Simulation summary

With r²SCAN, we obtain for La₄GeCBi (Cmcm, no. 63) a cell volume per atom of 30.6 Å^3/atom. Calculations on C17H15N2O2 (Cc) with r2SCAN+rVV10 yield a formation energy from the elements of -0.04 eV/atom.